Formula & Space group & System & Theory & Remark & Result \\
\hline
Mg2AgGaSe4 & I-42m & - & HSE06 & - & calculated smallest direct gap 2.488 eV \\
Ba2CaSe3 & P-3m1 & - & PET-OMat-S (machine-learned potential) & without LO-TO splitting & highest zone-center phonon frequency 204 cm-1 \\
Y4AuZn & P4/mmm & - & PBEsol & - & elastic constant C33 73.49 GPa; elastic constant C44 35.04 GPa; Poisson's ratio (Hill average) 0.292; longitudinal speed of sound in a polycrystal 3.694 km/s; transverse speed of sound in a polycrystal 2.001 km/s; elastic Debye temperature 225.9 K \\
Mg2Cd4SeTe5 & P3m1 & - & PBEsol & - & volume 32.8 Å³/atom \\
Pt5AlGe & P4/mmm & - & PBEsol & - & volume 15.4 Å³/atom \\
3R-MoSe2 & R3m & +1% uniaxial strain along [1-100] & rVV10 & - & lowest optical phonon at the zone centre (negative if imaginary) 157.0 cm⁻¹ \\
Ba2ScBiO6 & R-3 & +1% biaxial strain in the (0001) plane & PBEsol & - & calculated band gap 1.84 eV \\
tetragonal BaPbO3 & - & - & r2SCAN50 & - & calculated band gap 2.86 eV \\
Ti3AuZn2 & P4mm & - & HSE03 & - & density of states within about 0.2 eV of the Fermi level 0.395 states/eV per atom \\
Ba2AgAuSb2 & Pc & +1% uniaxial strain along [100] & r2SCAN+SOC & doubtful: the gap is so narrow that the bands may be crossed or inverted & calculated smallest direct gap 0.177 eV \\
YZrZn6 & P-6m2 & - & r2SCAN & - & lattice constant a 6.029 Å; lattice constant c 4.330 Å; density 6.974 g/cm³; mean distance to the nearest neighbour 2.733 Å \\
ordered Si0.5Sn0.5 & P63mc & -1% biaxial strain in the (0001) plane & r2SCAN & - & energy relative to the unstrained cell 2.658 meV/atom; mean in-plane stress, positive in tension -1.592 GPa \\